crystal & space group & case & functional & remark & ΔEf [eV per atom] & experimental value \\
\hline
K2PtCl6-type rubidium hexachlorotitanate & - & - & LDA & doubtful: it includes the strain energy of another functional's geometry & -2.00 & formation enthalpy = -1767 kJ/mol \\
monoclinic ordered Mg0.25Cd0.75S0.5Se0.5 & #8 & - & PBEsol & - & -0.77 & - \\
trigonal CrSeTe & #156 & 2D slab, layer count 1 & PBEsol & doubtful: it includes the strain energy of another functional's geometry & -0.26 & - \\
orthorhombic magnesium orthostannate & #55 & - & PBE & - & -2.21 & - \\
monoclinic ordered Zr3Co2Ge0.5Si2.5 & #8 & - & r2SCAN & - & -0.82 & - \\
trigonal Si3H & #164 & - & PET-OMAD-S (machine-learned potential) & doubtful: it includes the strain energy of another functional's geometry & 0.02 & - \\
hexagonal barium chloride & - & - & TPSS & doubtful: it includes the strain energy of another functional's geometry & -2.59 & BaCl2 (Pnma): formation enthalpy = -860 kJ/mol (standard enthalpy, from Born-Haber cycle data) \\
hexagonal TaSSe & #186 & - & PBE+D3(BJ) & - & -1.00 & - \\
monoclinic ordered Hf0.6Zr0.4 & #12 & - & PBE & - & 0.00 & - \\
WSTe & R3m & - & PET-OMat-S+D3(BJ) (machine-learned potential) & - & -0.46 & - \\
ZrWO4 & Pc & - & PBE & - & -2.45 & - \\
In6SbAs2P3 & P31m & - & PBEsol & doubtful: it includes the strain energy of another functional's geometry & -0.15 & - \\
monoclinic BiAsSb6Se12 & #6 & - & MACE-MPA-0+D3(BJ) (machine-learned potential) & - & -0.30 & - \\
tetragonal Ti2HfN3 & #139 & - & PBE & - & -1.72 & - \\
monoclinic Si4Ge3C & #8 & - & PET-MAD-S 1.6 (machine-learned potential) & - & 0.24 & - \\
PbRuO4 & P-421m & - & MACE-MPA-0 (machine-learned potential) & - & -1.08 & - \\
monoclinic Al3Ga2ScN6 & #12 & - & r2SCAN+rVV10 & - & -1.18 & - \\
monoclinic Ga2B2N2SbAs & #6 & - & MACE-MPA-0 (machine-learned potential) & - & -0.04 & - \\
monoclinic ordered Mo0.5W0.5Te2 & #12 & 2D slab, layer count 1 & LDA & doubtful: it includes the strain energy of another functional's geometry & -0.01 & - \\
cubic Na4H3F & #221 & - & PW91 & - & -0.84 & - \\
trigonal Ga2AlIn3P3As3 & #157 & - & r2SCAN & - & -0.40 & - \\
monoclinic NbZrHfTe6 & #8 & 2D slab, layer count 1 & PBE & doubtful: it includes the strain energy of another functional's geometry & -0.68 & - \\
ordered Mo0.75W0.25Se0.5Te1.5 & - & 2D slab & PW91+SOC & doubtful: it includes the strain energy of another functional's geometry & -0.24 & - \\
Ge2BiSbS5 & Cm & - & PET-OMat-S (machine-learned potential) & - & -0.23 & - \\
CoNiGeSi & Pmc21 & - & PBEsol & - & -0.47 & - \\
monoclinic ordered W0.5Mo0.5Si2 & #12 & - & LDA & - & -0.51 & - \\
TaNbN & P3m1 & - & AM05 & doubtful: it includes the strain energy of another functional's geometry & -1.03 & - \\
orthorhombic CsSbWO6 & #74 & - & r2SCAN & - & -2.10 & - \\
monoclinic MoW2Si3Ge3 & #5 & - & SCAN & doubtful: it includes the strain energy of another functional's geometry & -0.06 & - \\
monoclinic Au3Pd2 & #12 & - & PET-OMat-S (machine-learned potential) & - & -0.10 & - \\
GeSeS & I212121 & - & r2SCAN+D3(BJ) & doubtful: it includes the strain energy of another functional's geometry & -0.38 & - \\
trigonal ordered Bi2Te0.5Se0.5 & #164 & - & r2SCAN & doubtful: it includes the strain energy of another functional's geometry & -0.12 & - \\